Task: estimate the harmonic transition-state theory on optB88-vdW//rev-vdW-DF2 result for the reaction SiH3N(C(CH3)(NCH(CH3)2))(CH(CH3)2)* → iPr-amd* + SiH3* on Si-terminated CoSi2(111) (iPr-amd: N,N'-diisopropylacetamidinate) (remark: the same calculation in rev-vdW-DF2 missed its lab check on barriers).
Answer: log10(k1/s⁻¹), forward step, T = 200 °C 4.7, log10(k1/s⁻¹), forward step, T = 300 °C 6.1, log10(k1/s⁻¹), forward step, T = 400 °C 7.1, log10 kb (s⁻¹ per site, unit coverages) at 300 °C -1.8 and log10 γ at 300 °C, γ = reaction probability per gas-surface collision -4.0

Q: What does r²SCAN give for a Zn atom (neighbours O at 1.90, 1.97, 1.99 and 2.20 Å; nearest metal Zn at 2.91 Å; 2.77 Å from the defect) at an O vacancy (charge +2; the missing O was bonded to 2 In and 1 Zn; nearest metals In at 2.0 Å, In at 2.1 Å, Zn at 2.8 Å, Zn at 3.3 Å and Zn at 3.5 Å) in amorphous indium zinc oxide with an atomic In:Zn ratio of 1:1 (remark: not checked against measurements; a learned potential made the glass; without the cell's charged background, about 0.2 eV higher per unit of positive charge; with the core hole its sign may differ)?
A: The initial-state Zn 1s core-level shift (CLS) from the mean Zn binding energy in the defect-free film is 0.41 eV and the change in the atom's initial-state Zn 1s binding energy on introducing the defect is 0.80 eV.

Task: estimate the LAK with a full core hole on r2SCAN geometries result for an O atom (neighbours In at 2.11 Å (which has 5 O), In at 2.14 Å (6 O), In at 2.18 Å (6 O), In at 2.31 Å (4 O); 2.59 Å from the defect) at an O vacancy (charge 0; the missing O was bonded to 4 In; nearest metals In at 1.9 Å, In at 2.0 Å, In at 2.6 Å, In at 2.6 Å and In at 3.6 Å) in a-InGaZnO (In:Ga:Zn = 3:1:1) (1 eV broadening, energy scale calibrated to ZnO's measured peak) (remark: not checked against measurements; a learned potential made the glass).
Answer: O K-edge σ_abs at peak 1 of 3 1.05 Mb, O K-edge absorption cross section at the 2nd of 3 peaks 0.63 Mb and O K-edge NEXAFS cross section at the 3rd of 3 maxima 0.67 Mb

Q: What does a collision-limit estimate on ωB97M(2)//PBE0-D3(BJ) with Lindemann falloff give for the gas-phase reaction BH2N(CH3)2 → BH2N(CH2)(CH3) + H (remark: not checked against measurements)?
A: The lg(k_upper / s⁻¹) at 300 °C, 100 Pa of N2 is -18.6.

Task: estimate the r2SCAN on r2SCAN+rVV10 geometries result for As-doped 2H-WSe2 (P63/mmc, 6.25% of Se sites substituted, 2.0×10²¹ cm⁻³) (bulk layered crystal, periodic array of neutral dopants, at the undoped r2SCAN+rVV10 lattice, no spin-orbit coupling) (remark: not checked against measurements).
Answer: doping-induced valence band edge shift (aligned at the host cores) 0.216 eV, VBM spectral weight 88 %, As contribution to the valence band maximum 8.2 %, doping-induced conduction band edge shift (aligned at the host cores) 0.064 eV, retained spectral weight at the conduction band minimum (CBM) 96 % and As character of the CBM 0.7 %

Task: estimate the r2SCAN+rVV10 result for a substrate-free ZrO2 film with a thickness of 6 cation layers, cut parallel to the (100) plane of the polar Pca21 crystal (polar axis c, in-plane lattice relaxed, with areas as cut, bare) (remark: not checked against measurements; the film left that phase as it relaxed, and what it became depends on the search).
Answer: average metal–oxygen bond distance for surface O bonded to 2 cations 1.99 Å, avg. Bader charge of surface O (CN = 2) -1.24 e, average metal–oxygen bond distance for surface O bonded to 4 cations 2.23 Å and avg. Bader charge of surface O (CN = 4) -1.37 e

Task: estimate the HSE06 ΔSCF on r2SCAN+rVV10 geometries result for a Hf atom (in C11H25HfN3; bonded to 3 N and 5 C, and to O of the surface) of reacted HfCp(NMe2)3 (turned into C11H25HfN3 (with H2 from the slab, on O)) on OH-terminated α-quartz SiO2(0001) with 9.7 OH nm⁻² as geminal silanols (coverage 0.70 per nm²) (remark: not checked against measurements; other products may be lower; less sure for a transition metal in a compound).
Answer: Hf 4f7/2 core-electron binding energy shift (ΔCEBE) from Hf attached to 3 N and 5 C in gaseous (C5H5)Hf[N(CH3)2]3 1.83 eV

Task: estimate the transition-state theory on r2SCAN-D4//PBE0-D3(BJ) result for the gas-phase reaction InCl2(StBu) → InCl2(SH) + Me2C=CH2 (remark: not checked against measurements).
Answer: log10[k∞(200 °C)/s⁻¹] -5.1, log10[k∞(300 °C)/s⁻¹] -1.7 and log10[k∞(400 °C)/s⁻¹] 0.8

Task: estimate the LC-ωPBE-D3(BJ)/SMD//B3LYP-D4 with no outer waters result for the complexation equilibrium [Co(H2O)6]²⁺ + NCS⁻ ⇌ [Co(NCS)(H2O)5]⁺ + H2O in water (ligand, in any protonation state: thiocyanate) (remark: the same calculation in ωB97M-V/SMD missed its lab check; the method's mean absolute error on like measurements is 8.8 log units).
Answer: log K for binding at 25 °C 6.4

Task: estimate the r²SCAN result for the F–C complex (F_O–C_Al) in α-Al2O3 (charge +2, atom: F with 3 Al at 1.85 to 2.13 Å, part of the defect).
Answer: QTAIM atomic charge of F in the ground state -0.92 e

Q: What does HSE06 (partly with r2SCAN force constants) + T-matrix and Boltzmann transport give for Sb at the In position (Sb_In) in cubic InP (space group F-43m, No. 216) (charge +1, 1 unpaired electron, no free-carrier scattering, 1e20 defects/cm³) (remark: the same calculation in r2SCAN missed its lab check on dopants that give free carriers; the defect's scattering is probably a little low; leaves out scattering by the defect's spin or reorientation; from a small supercell, whose images affect the defect strongly)?
A: The defect contribution to the mean phonon scattering rate at 0.5 THz is 0.38 ns⁻¹, the defect contribution to the mean phonon scattering rate at 1 THz is 13 ns⁻¹, the defect contribution to the mean phonon scattering rate at 1.5 THz is 130 ns⁻¹, the defect contribution to the mean phonon scattering rate at 2 THz is 49 ns⁻¹ and the defect contribution to the mean phonon scattering rate at 3 THz is 18 ns⁻¹.

Q: What does ωB97M-V//ωB97X-D3(BJ) give for the gas-phase dissociative electron attachment e⁻ + SnCl2(NH2)2 → SnCl2(NH2) + NH2⁻ (remark: not checked against measurements)?
A: The Eth (thermochemical, 0 K) is 2.38 eV.

Q: What does ωB97X-D3(BJ) give for the transition structure for formation of TiF3I and SiH2FI via gas-phase ligand exchange of TiF4 with SiH2I2 (singlet path)?
A: The magnitude of the imaginary wavenumber is 139 cm^-1 and the sum of Hirshfeld charges on the atoms of the first reactant is -0.11 e.

Task: estimate the PBEsol on HSE06 geometries result for As on Si's site in β-Si3N4 (space group P63/m) (charge 0, spin 1/2, about Cs symmetry, nucleus: N with 2 Si at 1.75 Å and 1 As at 1.85 Å, 1.85 Å from the atom with the most spin) (remark: this charge is never the stable one).
Answer: a_iso(¹⁴N) 11.3 MHz, dipolar hyperfine coupling T of ¹⁴N (A∥ = A_iso + 2T) 1.80 MHz, ¹⁴N quadrupole coupling constant e²qQ/h -3.10 MHz and net spin within the atom's Voronoi cell 0.036 electrons

Q: What does r2SCAN on r2SCAN+rVV10 geometries give for a free-standing (101) film of 8 cation layers cut from polar orthorhombic (Pca21) Hf0.5Zr0.5O2 (polar axis c, Hf and Zr in alternate planes, with 4 H2O taken up on each face per 37 Å² cell) (remark: the same calculation in r2SCAN+rVV10 missed its lab check; includes the effect of the field from its faces' net charge; it may have no barrier to the lower form; only metastable)?
A: The adsorption energy per H2O relative to the bare film (negative if favorable) is -1.321 eV.

Q: What does r2SCAN with semicore states give for an O atom (bonded to 2 In and 1 Ga at 1.83 to 2.14 Å) in a-InGaZnO (In:Ga:Zn = 1:2:1) (defect-free, quenched sample 4) (remark: such values missed their lab check; a learned potential made the glass)?
A: The C_Q(¹⁷O) is 6.13 MHz.

Task: estimate the RPBE-D3//r2SCAN+rVV10 result for HCl on 1 ML OH-capped Si(111) (one OH atop each top Si) (coverage 0.87 per nm², intact) (remark: not checked against measurements; partly dissociated, with a bond stretched by over 18%; an idealized termination).
Answer: adsorption energy (negative if bound) -0.41 eV

Q: What does rev-vdW-DF2//r2SCAN+rVV10 give for methoxo(methyl)bis(methylcyclopentadienyl)hafnium adsorbed on a full inhibitor layer of bis(dimethylamino)dimethylsilane (bound by SiMe2(NMe2)2 + H* → SiC4H12N* + C2H7N; 1.7 per nm²) on a-HfO2 with an OH site density of 6.7 sites/nm² (1.19 nm² cell) (remark: not checked against measurements; one patch of a glass that a learned potential made)?
A: The adsorption energy for molecular (undissociated) adsorption, negative if favorable is -0.57 eV.

Q: What does r2SCAN+rVV10//rev-vdW-DF2 give for *AlHCl2 → *AlCl2 + *H on Al3Ti(110) (Al-terminated) (remark: this method puts whole depositions too far uphill)?
A: The reaction energy for separately adsorbed reactants and products is 0.05 eV.

Task: estimate the r2SCAN on r2SCAN+rVV10 geometries result for the reaction Si-O + NH3 → Si-NH2 + H-O of one molecule with one Si-O bond in fluorinated silica glass (SiOF) at 7 at.% F (simulated as Si36F8O68) (at one 1.62 Å bond picked as typical, with the attacked Si bonded to 4 O, and the leaving O to 2 Si at an angle of 141° to the bond) (remark: not checked against measurements; the glass is a bond-switching model).
Answer: energy of the unreacted molecule adjacent to the bond vs. the isolated molecule and guest-free glass -0.24 eV

Task: estimate the HSE06 (partly with r2SCAN force constants) + T-matrix and Boltzmann transport result for I at the C position (I_C) in zincblende SiC (charge +3, no free-carrier scattering, 1e20 defects/cm³) (remark: the same calculation in r2SCAN missed its lab check on dopants that give free carriers; from a small supercell, whose images affect the defect strongly).
Answer: avg. phonon-defect scattering rate (ΔM only, f = 2 THz) 1.5 ns⁻¹, avg. phonon-defect scattering rate (ΔM only, f = 3 THz) 13 ns⁻¹, avg. phonon-defect scattering rate (ΔM only, f = 4 THz) 110 ns⁻¹, avg. phonon-defect scattering rate (ΔM only, f = 6 THz) 270 ns⁻¹, avg. phonon-defect scattering rate (ΔM only, f = 8 THz) 80 ns⁻¹ and avg. phonon-defect scattering rate (ΔM only, f = 12 THz) 73 ns⁻¹

Task: estimate the RPBE//rev-vdW-DF2 result for the reaction Ru(C2H5)Cp(CO)2* → Ru(C2H5)Cp(CO)* + CO* on Ru(0001) precovered with 3.1 C2H5 per nm² (1.59 nm² cell) (remark: the barrier may be too high, as the path starts above the reactants' lowest state; the reactant is unbound in this method, so this means little).
Answer: transition-state energy relative to the adsorbed reactant 0.49 eV

Q: What does PBE0-D3(BJ)//ωB97X-D3(BJ) give for the gas-phase ligand exchange TaI5 + SiH3N(CH3)2 → Ta(N(CH3)2)I4 + SiH3I (remark: not checked against measurements)?
A: The ΔH‡ (298 K, singlet path, vs. separated reactants) is 29.6 kJ/mol.

Task: estimate the rev-vdW-DF2 with HSE06 band edges result for Ti at the B position (Ti_B) in Al7BN8 (space group Cm, No. 8) (an ordered alloy, with the pure elements as reservoirs) (remark: not converged with the cell's size; not checked against measurements).
Answer: formation energy for EF in the middle of the band gap -2.03 eV and favored charge state for the Fermi level at the gap center 1 e

Task: estimate the transition-state theory with Eckart tunneling on ωB97M-V//ωB97X-D3(BJ) result for the gas-phase reaction MoOF4 + Si(OCH3)(OSiH3)3 → MoO(OSi(OSiH3)3)F3 + CH3F (second reactant: a molecular model of a methoxy group; surface modeled: silica) (remark: not checked against measurements).
Answer: log10 of the ratio of reaction rate to collision rate at 100 °C in the high-pressure limit -32.8, log10 of the ratio of reaction rate to collision rate at 200 °C in the high-pressure limit -27.2, log10 of the ratio of reaction rate to collision rate at 300 °C in the high-pressure limit -23.5 and log10 of the ratio of reaction rate to collision rate at 400 °C in the high-pressure limit -20.9

Q: What does LC-ωPBE-D3(BJ)/SMD//B3LYP-D4 give for the aqueous cleavage of the Si-O bond of Si(NH2)(OH)2-OSiH3 (a cluster model of silicon oxynitride) by HF with H3O⁺ (3 further explicit waters, etchant at 1 mol/L, its parts already together, associative path) (remark: this method missed its lab check; the change with temperature is unreliable; probably overstates the barrier, as another protonated group would leave first)?
A: The log10(k_Eyring/s⁻¹) per bond at 80 °C with 1 mol/L pre-associated etchant is 5.5.

Task: estimate the r2SCAN+rVV10//rev-vdW-DF2 result for the dissociation of adsorbed CCHCHCHCC into adsorbed CCCHCHCC and H on Mo(321) (remark: not checked against measurements).
Answer: reaction energy for separately adsorbed reactants and products -0.28 eV

Task: estimate the B3LYP-D4/C-PCM result for breaking of the Si–O bond in the SiO2 model compound Si(OSiH3)2(OH)-OSiH3 by HF combined with H3PO4 under aqueous conditions (3 further explicit waters, etchant at 1 mol/L, its parts already together, associative path) (remark: this method missed its lab check).
Answer: free-energy increase ΔG at 25 °C between the two states identified by ωB97M-V as setting the barrier 66.8 kJ/mol

Task: estimate the ωB97X-D3(BJ) result for gaseous BF2(OH)⁺ (doublet, cation of: difluoro(hydroxy)borane).
Answer: central atom–ligand distance d(B–F) 1.277 Å, B–O interatomic distance 1.526 Å, bond angle ∠(F–B–F) 135 degrees and θ_F-B-O 112 degrees

Task: estimate the r²SCAN result for F interstitial in amorphous In-Zn-O (In:Zn = 2:1) (at a site where it rests at charge -1 as a fluoride ion, with F bonded to Zn at 2.04 Å, In at 2.21 Å, In at 2.54 Å, Fermi level at the conduction band minimum, against ½F2) (remark: a learned potential made the glass; not checked against measurements; one site in one model).
Answer: energy of formation for charge state -1 -2.52 eV

Task: estimate the scalar-relativistic ωB97M-V result for a free pair of neutral lithium and silicon atoms (lowest electronic state found, relative to the separate atoms) (remark: not checked against measurements).
Answer: V(r = 2 Å) -1.274 eV

Q: What does RPBE give for S substituting for Mo at the (112)[1-10] symmetric tilt grain boundary in C11b MoSi2 (1.22 solute atoms per nm²) (remark: not checked against measurements)?
A: The most-stable-site segregation energy, bulk MoSi2 same-site reference, negative when bound is -1.95 eV.